DFT results

Task: estimate the band alignment in G0W0 (on r2SCAN's bands) result for the (011) facet of HgOS (Ama2, No. 40).
Answer: ionisation potential of the most stable crystal face from one-shot GW 7.87 eV and EA (G0W0) 4.50 eV

Q: What does band alignment in G0W0 (on r2SCAN's bands) give for the (100) facet of Ba₄Be₃SiO₆N₂ (C2, No. 5)?
A: The ionisation potential of the most stable crystal face from one-shot GW is 2.77 eV and the EA (G0W0) is -2.12 eV.

Q: What does band alignment in G0W0 (on r2SCAN's bands) give for the (100) facet of cesium tantalum nitride (CsTaN₂) (I4̄2d, No. 122) (remark: a learned potential puts a cut that couldn't be used 0.18 J/m² lower)?
A: The ionisation potential of the most stable crystal face from one-shot GW is 3.81 eV and the EA (G0W0) is 0.31 eV.

Q: What does band alignment in G0W0 (on r2SCAN's bands) give for the (100) facet of magnesium tungsten nitride (Mg₃WN₄) (Pnma, No. 62)?
A: The ionisation potential of the most stable crystal face from one-shot GW is 6.13 eV and the EA (G0W0) is 1.29 eV.